* Na2ZrO3 in C2/m: r2SCAN+U, scaled to measurement energy of Mn⁴⁺'s ²E line from r2SCAN+U 1.91 eV
* HfO2: polar orthorhombic HfO2 with 2 H added, in charge state +2, structure 782548: r2SCAN energy from the start -0.81 eV
* ordered Ge0.6Si0.4Te in Cm, no. 8: r2SCAN+D4 formation energy 0.1 eV/atom
* SrHF in P42/mmc, no. 131: a fit to the RPA's screening (on r2SCAN's bands) inverse range of the screening 1.30 Å⁻¹
* Th2Ni2I in P-6m2: r2SCAN+rVV10 formation energy -0.7 eV/atom
* SiC: 4H-SiC with 2 N added and 3 C removed, in charge state +2, structure 82772c: r2SCAN energy from the start -0.37 eV
* Ca3Ag3K2Br11 in Cm, no. 8: r2SCAN+rVV10 net magnetic moment 0.0 μB/atom
* AcRbS2 in R-3m, no. 166, P_S center: the study of a defect (r2SCAN, against HSE06's band edges) peak energy of the emission 1.34 eV, defect's classical barrier to capture 0.72 eV